Calculated properties

We ran LDA on the (010) NiPt$_{3}$Si$_{4}$ surface [No. 11] (slab thickness = 8.8 Å) and found that its work function is 5.0 eV.